DFT results

Compound, Space group, System, Method, Remark, Density of states within about 0.4 eV of the Fermi energy [states/eV per atom]
A15 V3Ge, #223, "substitutional Rh on the vanadium site (Rh_V), site fraction 1/24", r²SCAN+SOC, -, 1.022
Sc2SeS, #160, -, GGA-PBEsol, "doubtful: the average over energy may be far from the value at the Fermi level itself, and can even change the other way", 0.325
HfTaN2, #164, "substitutional Ti on the Hf site (TiHf), site fraction 1/9", HSE, -, 0.343
TiV3C2P2, #156, "neutral vanadium vacancy (Vac_V) (site 2 of 3), supercell of 32 atoms", TASK, -, 0.376
SnGeIn4Se8, #160, -, HISS, -, 0.156
Zr3N2, Immm, -, LDA, -, 0.435
Mg4La5Al, #123, "neutral Mg on the Al site (MgAl), supercell of 40 atoms", HSE03, -, 0.867
δ-Al3Ni2, P-3m1, -, r²SCAN, -, 0.268